Computed values

crystal & case & functional & E$_{LUMO}$ − E$_{vac}$ of the slab after reaction, with any gaseous byproduct removed [eV] \\
\hline
low-cristobalite SiO$_2$(101) carrying 4.9 single (Q³) SiOH groups per 100 Å² & reaction Ge-O-H* + LaCp3 → Ge-O-La(C5H5)2* + CpH (next cycle's ligand exchange; following O-H* + GeCl4 → O-GeCl3* + HCl and then O-GeCl3* + H2O → O-GeCl2(OH)* + HCl and then O-GeCl2(OH)* + H2O → O-GeCl(OH)2* + HCl and then O-GeCl(OH)2* + H2O → O-Ge(OH)3* + HCl; the grafted Ge is bonded to one O of the surface), cell area 1.63 nm² & HSE06-D3(BJ)//r²SCAN+rVV10 & -1.50 \\